Calculated properties

rhombohedral MoB$_2$, $\mathrm{B_{i}}$ diffusion, path: the easiest by r2SCAN on a learned potential's paths -> E$_m$ 1.44 eV
Cu$_2$BaO$_2$ in I4$_1$/amd, Cu interstitial ($\mathrm{Cu_{i}}$), in the growth that favours it most by r2SCAN with HSE06 band edges -> defect formation enthalpy with the Fermi energy at midgap 1.63 eV
AlInCu$_2$S$_4$ in I-42m, Si substitutional on Al (SiAl), in the growth that favours it most by r2SCAN with HSE06 band edges (remark: further charges may be stable) -> defect formation enthalpy with the Fermi energy at midgap 0.32 eV
Aurivillius-phase W$_2$Bi$_2$O$_9$ in Pbcn, (100) surface plane, a half layer of O termination above O and W, from the bulk band edges by HSE06 hybrid DFT -> IP 8.8 eV
Mn$_2$As$_2$O$_7$ in C2/m, (001) surface plane, a half layer of Mn termination above 2 O, from the bulk band edges by HSE06 hybrid DFT -> electron affinity 3.7 eV
HfY$_4$N$_5$ in I4, (110) surface plane, Y termination above N by r2SCAN meta-GGA -> tensile surface stress τ averaged over in-plane directions 1.7 N/m
Ni$_4$Hf$_3$Sb$_4$ in I-42m, (100) surface plane, 2 Ni termination above Hf$_3$Sb$_4$, from the bulk band edges by r2SCAN meta-GGA -> electron affinity 3.6 eV
ordered MgTe$_{0.5}$S$_{0.5}$ in I-42d, (110) surface plane, Mg termination above TeS, from the bulk band edges by HSE06 hybrid DFT -> electron affinity 3.0 eV
diamond-cubic C, $\mathrm{Mn_{i}}$ diffusion, q = 0, unpaired electrons: 1 by HSE06 hybrid DFT (remark: If the spin changes on the way, to 3 unpaired electrons, the barrier in r2SCAN could be as low as 1.38 eV; If the spin changes on the way, to 3 unpaired electrons, the barrier in HSE06 could be as low as 0.82 eV) -> energy barrier for three-dimensional migration 1.36 eV
RhGa3 in P42/mnm, (001) surface, ending in 0.5 Ga (out of 2 Ga) over RhGa by r2SCAN meta-GGA -> workfunction 4.1 eV
GaSr$_2$GeN in P2$_1$/m, La substitutional on Sr (LaSr), site 2e at 0.2 0.25 0.97 by r2SCAN with HSE06 band edges -> ε(+/0) − E$_v$ 0.47 eV, E$_c$ − ε(+/0) 0.02 eV
MoY$_2$O$_6$ in P4$_2$/mnm, (110) surface plane, O termination above 2 O, from the bulk band edges by r2SCAN meta-GGA -> electron affinity 4.5 eV
AlCdSbS in R3m, S-site vacancy (VS) by HSE06 hybrid DFT -> ε(2+/0) − E$_v$ 0.20 eV, E$_c$ − ε(2+/0) 0.85 eV
Al$_7$Sr$_6$O$_{16}$F in I-42d, F interstitial ($\mathrm{F_{i}}$) by r2SCAN with HSE06 band edges (remark: further charges may be stable) -> number of unpaired electrons in the 0 charge state 1, number of unpaired electrons in the -1 charge state 0.00
Ni0.25Mg0.75MoO4 in P2/c, random alloy by r2SCAN+U -> average magnitude of the local Ni spin moment (atomic spheres) 1.70 μ_B
La$_2$CF$_2$ in P-3m1, (01-11) surface plane, F termination above La, from the bulk band edges by HSE06 hybrid DFT -> electron affinity 2.0 eV